Simulation summary

Formula	Space group	Case	Theory	Remark	Result
quartz-type GeO2	-	Ag_i defect	DFT (r2SCAN)	-	minimum Ag–O interatomic distance in charge state +2 2.07 Å
Ga vacancy near the interface of SiO2 on polar GaN	-	0.6 Å into the GaN from interface 1, the Ga face, (0001), of GaN against SiO2, at a site bonded to 3 N + 1 O, Fermi level at the VBM of GaN, against α-Ga	HISS	one site in one model; includes a wider rearrangement of the stack; a hybrid's energy for a metal is a doubtful reference; not checked against measurements	defect formation energy in charge state +4 -0.29 eV; defect formation energy in charge state +1 2.86 eV; defect formation energy in charge state -2 12.11 eV
amorphous GaZnO_x (Ga/Zn = 1/1)	-	Ga atom (bonded to 4 O; 1.99 Å from the defect) at an O vacancy (charge +2; the missing O was bonded to 2 Ga and 1 Zn; nearest metals Ga at 2.0 Å, Ga at 2.1 Å, Zn at 2.1 Å, Ga at 2.2 Å and Ga at 3.2 Å)	HSE06 on r2SCAN geometries	such values missed their lab check; a learned potential made the glass; includes a lasting rearrangement of the glass	⁷¹Ga quadrupole coupling constant (C_Q) 41.6 MHz
a-In–Ga–Zn–O with cation ratio In:Ga:Zn = 1:4:1	-	Ga atom (bonded to 4 O; 3.52 Å from the defect) at an O vacancy holding one H (charge +1; as H on metal; the missing O was bonded to 1 In, 1 Ga and 1 Zn; nearest metals Ga at 2.1 Å, Zn at 2.1 Å, In at 2.7 Å, Ga at 2.7 Å and Zn at 3.1 Å)	LAK on r2SCAN geometries	such values missed their lab check; a learned potential made the glass	⁷¹Ga quadrupole coupling constant (C_Q) -17.2 MHz
outward migration of hydrogen at Rh(100)	-	the most weakly bound atom of an adsorbed layer of 15.5 H atoms/nm² (9 per cell), with the others left on the surface, from its most stable site up to 2.15 Å deep to that on the surface	BEEF-vdW on rescaled rev-vdW-DF2 geometries	not checked against measurements	overall activation barrier E_a (not ZPE-corrected) 0.21 eV
a-In–Ga–Zn–O with cation ratio In:Ga:Zn = 2:1:2	-	O atom (bonded to 2 In, 1 Ga and 1 Zn; 3.42 Å from the defect) at an O vacancy holding one H (charge -1; as H on metal; the missing O was bonded to 3 In and 1 Zn; nearest metals In at 1.8 Å, In at 2.2 Å, Zn at 2.2 Å, In at 2.3 Å and Zn at 3.7 Å)	DFT (r2SCAN)	not checked against measurements; a learned potential made the glass; it may ionize in a larger cell; metals trap two of the electrons, and in HSE06 such forms are almost never as stable as charge +1; without the cell's charged background, about 0.2 eV higher per unit of positive charge; with the core hole its sign may differ	initial-state ΔBE(O 1s) vs. the O mean in the defect-free film -0.24 eV; initial-state O 1s core-level binding energy shift relative to the same atom in the defect-free structure -0.01 eV
ordered In0.25Al0.75As	P-43m, No. 215	Hf_Al defect, an ordered alloy	DD-RSH-CAM	this method missed its lab check on levels	zero-phonon line for hole capture in charge state 0 1.68 eV; E_rel (h⁺ capture at q = 0) 0.12 eV; emission peak energy for radiative hole capture in charge state 0 1.56 eV; luminescence band width at 300 K for capture of a hole by the defect with charge 0 0.18 eV
Ni3Si	Pm-3m	Cr migration by the vacancy mechanism, on Ni's site, paired with a vacancy of Ni	DFT (r2SCAN)	-	q_Bader(Cr) at the transition state 0.78 e; local magnetic moment on Cr in the transition state 2.69 μB; defect relaxation volume in the saddle-point configuration 2.8 Å3; minimum Cr-Ni distance at the transition state 2.43 Å; minimum Cr-Si distance at the transition state 2.49 Å
Si3N4 on the polar faces of Al0.25Ga0.75N	-	Si atom (bonded to 1 H at 1.51 Å and 3 N at 1.68 to 1.78 Å; 2.3 Å from the defect's centre; 2.1 Å into the amorphous Si3N4 from the interface at the metal face (0001) of Al0.25Ga0.75N) at interstitial H (charge +1; 1.8 Å into the amorphous Si3N4 from the interface at the metal face (0001) of Al0.25Ga0.75N) in a stack	HSE06 ΔSCF	atoms' shifts narrowly missed their lab check; one small model of the interface; includes a wider rearrangement of the stack; a bond of the stack has broken; the frozen core made Si's shifts 12% too large in test molecules	Si 2p BE shift vs. the same atom without the defect -1.40 eV
single hydrogen solute atom on a substitutional site 1.8 Å below the (100) surface of iridium	-	H sits at the side of the vacancy, whose formation is included	rev-vdW-DF2	the real surface reconstructs, unlike this one; metastable, as the impurity lies lower away from the site	H height above the topmost atoms of the clean surface -2.66 Å; H displacement from the ideal lattice site 1.25 Å; H–Ir nearest-neighbour distance 1.81 Å; QTAIM charge of H -0.03 e; maximum atomic displacement d_max in the host 0.14 Å
single Nb adatom on freestanding monolayer graphene with a divacancy edged by 4 alternating N and O dopants	-	-	rev-vdW-DF2 on r2SCAN+rVV10 geometries	not checked against measurements; a trap on the path costs more to leave; leaving the opening costs more	out-of-plane migration barrier through the layer from the landing site 0.53 eV
bare (10-10)-oriented AlN surface	-	ordered monolayer of the alcohol C4H10O (R-OH → RO* + H*, R = butyl, H* on a surface anion), 3.24 molecules per nm², 1 per cell	rev-vdW-DF2	this kind of calculation missed its lab check; such tilts were far too large	θ_tilt of the chains (vs surface normal) 85 deg
RuSi	Pm-3m	dissolved Na, rich limits set by the pure elements or spontaneous vacancies, ignoring other compounds	RPBE on r2SCAN geometries	the same calculation in r2SCAN missed its lab check; this route is in doubt	activation energy for Ru-vacancy-mediated diffusion at equilibrium under Ru-rich conditions, referenced to the most stable site 6.45 eV; Q (V_Ru mechanism, equilibrium, Si-rich, from the most stable site) 5.04 eV
TaAs	I41md, No. 109	freestanding 4.1 nm thick membrane with (001) surface orientation, made, 28 atomic layers, unlike faces with the top one Ta-terminated	RPBE on rescaled r2SCAN geometries	the relaxation wasn't fully converged	N(E_F) 0.209 states/(eV atom)
a-In–Ga–Zn–O with cation ratio In:Ga:Zn = 10:1:1	-	O atom (bonded to 4 In; 2.77 Å from the defect) at an O vacancy with one H 2.7 Å away (charge -1; as H on metal; the missing O was bonded to 3 In; the metals nearest to the vacant site are Ga at 1.6 Å, In at 2.1 Å, In at 2.1 Å, In at 2.2 Å and In at 3.9 Å)	LAK on r2SCAN geometries	such values missed their lab check; a learned potential made the glass; it may ionize in a larger cell; metals trap two of the electrons, and in HSE06 such forms are almost never as stable as charge +1	¹⁷O NMR quadrupolar coupling parameter C_Q 1.86 MHz
amorphous GaZnO_x (Ga/Zn = 2/1)	-	Ga atom (bonded to 5 O at 1.84 to 2.04 Å), defect-free, quenched sample 8	r2SCAN with semicore states	such values missed their lab check; a learned potential made the glass; the sign means little, as η is near 1	⁷¹Ga quadrupole coupling constant (C_Q) -12.1 MHz
amorphous SiBCN (hydrogen content 8 at.%, cell composition Si28B24N54C8H10)	-	reaction Si-N + CH3OH → Si-OCH3 + H-N of one molecule with one Si-N bond, at one 1.75 Å bond picked as typical, with the attacked Si bonded to 4 N, and the leaving N to 3 Si at angles of 99° and 125° to the bond	transition-state theory on r2SCAN+rVV10	not checked against measurements; the glass is a bond-switching model; other bonds change too; this glass's gap and easiest reactions may be those of defects; the attacked bond doesn't fully break; no tunnelling or back reaction	lg k at 400 °C (rate constant k in s⁻¹, reactant molecule already beside the bond) -18.3; log10 per-bond rate (s⁻¹, equilibrated with 1 bar of gas, 400 °C) -19.3; lg k at 900 °C (rate constant k in s⁻¹, reactant molecule already beside the bond) -5.9; log10 per-bond rate (s⁻¹, equilibrated with 1 bar of gas, 900 °C) -9.5
zinc-blende GaAs	F-43m	Sn on Ga's site next to a vacancy of Ga, charge 0, spin 1, about Cs symmetry, nucleus: Ga with 4 As at 2.44 to 2.47 Å, 2.44 Å from the atom with the most spin	DD-PBE0 on HSE06 geometries	probably depends on the cell's size; the isotropic part lacks core polarization	Fermi contact term for ⁶⁹Ga -15.8 MHz; b(⁶⁹Ga) (axial hf term, A∥ = a + 2b) 1.08 MHz
Si dangling bond (backed by two N and one O) near the interface of SiO2 on Si3N4	-	0.7 Å into the amorphous Si3N4 from interface 2, total charge +1, reaction: Si-H → bare Si + H on a nearby anion	hybrid DFT (HSE06)	one path at one site in one model; not checked against measurements	energy of the transition state relative to the neutral passivated site alone and a hole at the valence edge of amorphous Si3N4 1.70 eV; energy of the final state relative to the neutral passivated site alone and a hole at the valence edge of amorphous Si3N4 -0.73 eV
hydroxylated m-HfO2(-111) with 2.3 terminal and 2.3 bridging OH groups per nm²	-	band of the bend of OH bonded to two Hf (the lower in wavenumber of 2 such; one mode per cell) at the reacting site before the step O-H* + Ru(EtCp)(dmpd) → O-Ru(EtCp)* + Hdmpd (dmpd = 2,4-dimethylpentadienyl), 1.3 nm² cell	r2SCAN+rVV10	such values missed their lab check in r2SCAN+rVV10	harmonic wavenumber 944 1/cm; harmonic wavenumber after deuteration (H → D) 691 1/cm
hydroxylated bixbyite In2O3(111) surface with 3.4 bridging OH groups per nm²	-	surface O atom (bonded to H and 3 In; 0.9 Å below the adsorbate-free surface's top heavy atom) beside reacted HBr (split into Br (on In) and H (on O)), coverage 0.56 per nm²	r2SCAN on r2SCAN+rVV10 geometries	other products may be lower	ground-state QTAIM charge of O -1.32 e; q_Bader(O) with the core hole (hole charge included) -0.89 e
2H-MoS2	P63/mmc	C on S's site, net spin 0 μB at charge 0 and 1 μB at charge -1	DFT (r2SCAN)	this method missed its lab check	(-/0) level relative to the valence band maximum 0.38 eV; (-/0) level's depth below the conduction band minimum 0.61 eV
bilayer of GaSe-type Ga2SeTe (Se-Ga-Ga-Te from the bottom) in AbbA AbbA stacking	-	sites lettered from the bottom, anions in capitals	r2SCAN+rVV10	not checked against measurements	E − E(AbbA BccB) 76.71 meV per unit cell; vertical separation between the closest atomic planes of neighboring layers 4.137 Å; Δφ (electrostatic potential in vacuum, above minus below) 713.8 mV
aqueous conversion of [Hf(C6H4O2)(H2O)6]²⁺ (dodecahedral, singlet, ligand bound by 2 phenolic O) to [Hf(C6H5O2)(OH)(H2O)5]²⁺ (dodecahedral, singlet, ligand bound by 1 phenolic O and 1 phenolic OH, protonated at coordinated phenolic O)	-	balanced by liquid water; ligand, in any protonation state: catecholate	r2SCAN-D4/SMD//B3LYP-D4 with no outer waters	not checked against measurements	standard free energy change ΔG° at 25 °C 13.7 kJ mol⁻¹
amorphous InGaO_x (In/Ga = 2/1)	-	In atom (bonded to 4 O; to 5 O without the defect; 2.52 Å from the defect) at an O vacancy (charge +2; the missing O was bonded to 3 In and 1 Ga; nearest metals In at 2.3 Å, Ga at 2.4 Å, In at 2.5 Å, In at 3.2 Å and Ga at 3.5 Å)	HSE06 on r2SCAN geometries	such values missed their lab check, which had only other elements; a learned potential made the glass	¹¹⁵In C_Q -197 MHz
Li on Ta's site in amorphous TaC	-	mean over sites	RPBE on r2SCAN geometries	not checked against measurements; a learned potential made the glass; some hops don't start from their lowest state; only 2 sites gave a value; sites were chosen for an easy hop of the host's atom	E_bind to an adjacent Ta vacancy (> 0 for attraction) -0.12 eV
HfSiO4	I41/amd	Al on Si's site next to Si on Hf's site, charge 0, spin 1/2, about C1 symmetry, nucleus: O with 1 Si at 1.63 Å and 2 Hf at 2.13 to 2.24 Å, 4.92 Å from the atom with the most spin	hybrid DFT (HSE06)	a lower, rearranged state exists	a_iso(¹⁷O) -3.46 MHz; anisotropic ¹⁷O hyperfine coupling constant b (A∥ = a + 2b) -2.95 MHz; local spin population from Voronoi analysis 0.016 electrons; s-projected spin magnetization within the atom's PAW sphere 0.001 electrons; spin-up minus spin-down p occupation in the atom's PAW sphere 0.014 electrons
the gas-phase abstraction SiCl(CH3)3 + CF3 → SiCl(CH2)(CH3)2 + CHF3	-	-	ωB97X-D3(BJ)	-	d(C-H) for the reacting bond of reactant 1 1.10 Å; MBO(C–H) for the reacting bond in the first reactant 0.93; C Hirshfeld charge (reaction site, first reactant) -0.24 e
gas-phase dissociative ionization e⁻ + Pt(CO)2(NCMe) → Pt(CO)2 + MeCN⁺ + 2 e⁻	-	NCMe: acetonitrile	r2SCAN-D4//ωB97X-D3(BJ)	not checked against measurements	thermodynamic threshold (T = 0 K) 12.32 eV
Ru	P63/mmc, No. 194	(0001) cleavage through a layer of substitutional Pt on Ru sites, 3.95 Pt per nm² or 1 per 4 primitive cells of the plane, neutral cell, cut between atomic planes 2.13 Å apart	DFT (r2SCAN)	-	tensile stress across the cleavage plane when rigidly opened by 0.25 Å 31.0 GPa; tensile stress across the cleavage plane when rigidly opened by 0.45 Å 37.0 GPa; tensile stress across the cleavage plane when rigidly opened by 0.51 Å 37.3 GPa; tensile stress across the cleavage plane when rigidly opened by 0.65 Å 36.3 GPa; tensile stress across the cleavage plane when rigidly opened by 0.9 Å 31.6 GPa; tensile stress across the cleavage plane when rigidly opened by 1.4 Å 19.2 GPa
MoOF4 adsorbed on Mo(110) precovered with 23.2 B per nm²	-	1.12 nm² cell	rev-vdW-DF2	-	d_min(F–B), adsorbate F to surface B 1.44 Å; largest Mo-F bond length inside the adsorbate 2.20 Å
hexagonal GaN	-	Be_Ga defect, charge 0, spin 1/2, about C3v symmetry, nucleus: Be with 3 N at 1.71 Å, part of the defect, 2.65 Å from the atom with the most spin	hybrid DFT (HSE06)	-	⁹Be isotropic hyperfine interaction constant a 1.40 MHz; dipolar hyperfine coupling constant T of ⁹Be (A∥ = a_iso + 2T) -0.57 MHz; ⁹Be nuclear quadrupolar coupling constant C_Q 2.09 MHz; quadrupole asymmetry parameter 0.00; local spin population from Voronoi analysis 0.006 electrons; s-projected spin magnetization within the atom's PAW sphere -0.001 electrons